Calculated properties

MACE-MPA-0 (machine-learned potential) run on FeRhAl2 in P4/mmm finished: formation energy from the elements = -0.7 eV per atom
HSE06 run on La4GaSb in C2/c (remark: doubtful: it includes the strain energy of another functional's geometry) finished: formation energy from the elements = -0.7 eV per atom